{"formula": "Nb2W5", "sg": "C2/m", "case": "(001) surface, 10.5 Å film", "xc": "PET-OMat-S (machine-learned potential)", "surface energy [J/m^2]": 3.24}
{"formula": "La₂Si₃O₉", "sg": "P6₃/m", "case": "neutral O self-interstitial, 28-atom cell", "xc": "HSE06@PBE", "calculated maximum bandgap in the neighbourhood of the Fermi energy [eV]": 6.715, "calculated energy gap between occupied and unoccupied states [eV]": 6.715}
{"formula": "Ta₃NbC₄", "sg": "Cmmm", "case": "substitutional P on the C site (next to 1 Nb and 5 Ta), 1 in 16", "xc": "DFT (PBE)", "electronic density of states near the Fermi level (within about 0.4 eV) [states/eV per atom]": 0.328}
{"formula": "Mg₄ZnO₅", "sg": "Immm", "xc": "MACE-MPA-0 (machine-learned potential)", "bulk elastic modulus [GPa]": 153}
{"formula": "Ge₃N₄", "case": "(0001) slab, about 8 Å thick, with As for the outermost N", "xc": "DFT (PBE)", "calculated band gap [eV]": 0.92}
{"formula": "Si₃Ge₂C₇", "sg": "Cm", "xc": "DFT (r2SCAN)", "average distance between Si and its 3 nearest neighbours [Å]": 2.059, "average distance between Ge and its 3 nearest neighbours [Å]": 2.088}
{"formula": "Ti4C3N", "sg": "R-3m", "case": "Cl substituting for N, 1 in 4", "xc": "TPSS", "electronic density of states near the Fermi level (within about 0.4 eV) [states/eV per atom]": 0.273}
{"formula": "hcp Pd", "case": "(0001) face, 9.1 Å film", "xc": "PW91", "electronic density of states near the Fermi level (within about 0.2 eV) [states/eV per atom]": 2.370}
{"formula": "Pt2Al3", "sg": "P-3m1", "xc": "DFT (PBEsol)", "average volume per atom [Å3/atom]": 15.9}
{"formula": "CdHgCl₄", "sg": "C2/m", "case": "2D sheet, 1 layer", "xc": "PBE+D3(BJ)", "average nearest-neighbor distance ⟨dNN⟩ [Å]": 2.666, "thickness between the outermost atoms [Å]": 2.954, "unit-cell edge length a [Å]": 3.878, "lattice constant b [Å]": 6.731}
{"formula": "Ba₂OS", "sg": "P3m1", "case": "(112̄0) face, 4.6 Å film", "xc": "HSE06@PBE", "EA [eV]": 1.48}
{"formula": "Cu₂NI", "sg": "I4̄m2", "case": "neutral vacant Cu site, 36-atom cell", "xc": "PBE+D3(BJ)", "electronic density of states near the Fermi level (within about 0.4 eV) [states/eV per atom]": 0.615}